DFT results

V2Ba3S8 (R-3m) by r2SCAN+rVV10 → effective mass of holes in the a–b plane 0.50 m0, effective hole mass along the crystallographic c axis 19 m0
CsKAuP (P21/m) by r2SCAN+rVV10 shifted to the HSE06 gap → 589 nm refractive index along an indicatrix axis inclined at 31° to a 2.52, refractive index (589 nm, 50° from c) 3.22, refractive index along the b axis at 589 nm 3.65
Zn3Nb3Ti2 (Pmmm) by r2SCAN → elastic shear modulus 52.7 GPa, Young's modulus E 140 GPa, Poisson ratio 0.33, calculated density 7.34 g cm⁻³, bulk modulus 139 GPa, universal anisotropic index 2.5
Mg6Sr4F19 (I23) by r2SCAN → interband ε2 averaged over 800–2500 nm 0.54